Computed values

Within r²SCAN with HSE06 band edges, a film of Cu on Al2O3 (remark: a learned potential made the glass; doubtful) is found to have a Schottky barrier Φ_p of 4.255 eV. a film of Sb on HfO2 was studied in r²SCAN with HSE06 band edges (remark: a learned potential made the glass; doubtful), where its Schottky barrier Φ_p equals 3.39 eV. the In2O3/GaN insulator-semiconductor interface was studied in r²SCAN with hybrid band edges (remark: a learned potential made the glass), where its valence band offset (barrier for holes from GaN into In2O3) equals 1.083 eV. the Si0.4Ti0.6O2/4H-SiC insulator-semiconductor interface was studied in r²SCAN with hybrid band edges (remark: a learned potential made the glass), where its valence band offset (barrier for holes from 4H-SiC into Si0.4Ti0.6O2) equals 2.645 eV. crystalline WZrN2 on amorphous HfO2 with 4.5 O/nm² between them was studied in r²SCAN with HSE06 band edges (remark: a learned potential made the glass; doubtful), where its Schottky barrier Φ_p equals 3.524 eV. the epitaxial Lu2O3/Si(111) insulator-semiconductor interface was studied in r²SCAN with dielectric-dependent hybrid r²SCAN band edges (remark: this method failed its lab check), where its valence band offset (barrier for holes from Si into Lu2O3) equals 2.51 eV and its E_c(Lu2O3) − E_v(Si) equals 3.60 eV. Within r²SCAN with hybrid band edges, the Ta2Zr2O9/4H-SiC insulator-semiconductor interface (remark: a learned potential made the glass) is found to have a valence band offset (barrier for holes from 4H-SiC into Ta2Zr2O9) of 2.094 eV. a film of Y3In on HfO2 was studied in r²SCAN with HSE06 band edges (remark: a learned potential made the glass; doubtful), where its Schottky barrier Φ_p equals 4.61 eV. crystalline Hf3NbC4 on amorphous Al2O3 with 4.5 O/nm² between them was studied in r²SCAN with HSE06 band edges (remark: a learned potential made the glass; doubtful), where its Schottky barrier Φ_p equals 4.435 eV. Within r²SCAN with HSE06 band edges, a film of RuTi on HfSiO4 (remark: a learned potential made the glass; doubtful) is found to have a Schottky barrier Φ_p of 4.658 eV. Within r²SCAN with HSE06 band edges, a film of crystalline ScVN2 on Al2O3, interfacial oxygen 2 nm⁻² (remark: a learned potential made the glass; doubtful) is found to have a Schottky barrier Φ_p of 3.885 eV. Within r²SCAN with HSE06 band edges, a film of Ni3Cd on Al2O3 (remark: a learned potential made the glass; doubtful) is found to have a Schottky barrier Φ_p of 4.193 eV. Within r²SCAN with HSE06 band edges, a film of largely disordered AlHf on ZrO2 (remark: a learned potential made the glass; doubtful) is found to have a Schottky barrier Φ_p of 4.202 eV. a film of crystalline Hf3AlC4 on ZrO2, interfacial oxygen 4.5 nm⁻² was studied in r²SCAN with HSE06 band edges (remark: a learned potential made the glass; doubtful), where its Schottky barrier Φ_p equals 4.30 eV. the Hf0.8B0.2O1.9/GaN insulator-semiconductor interface was studied in r²SCAN with hybrid band edges (remark: a learned potential made the glass), where its valence band offset (barrier for holes from GaN into Hf0.8B0.2O1.9) equals 1.10 eV. Within r²SCAN with HSE06 band edges, a film of MoW on SiO2 (remark: a learned potential made the glass; doubtful) is found to have a Schottky barrier Φ_p of 5.155 eV.